DFT results

Compound	Space group	Case	Functional	CBM depth below vacuum [eV]
ScAgP2S6	P-31c, #163	(0001) slab, top layer 3 S, then P, from the bulk band edges	r²SCAN+rVV10	4.20
rubidium magnesium trichloride	P63/mmc, #194	(10-10) slab, top layer Rb2Cl2, then 2 Cl, from the bulk band edges	r²SCAN+rVV10	0.78
Cr4BiAgO14	I4, #79	(100) slab, top layer O, then O, half a plane of O and Cr, from the bulk band edges	HSE06 hybrid DFT	6.03
CaZn2N2	P-3m1	(0001) surface, ending in Zn over N, from the bulk band edges	r2SCAN meta-GGA	2.81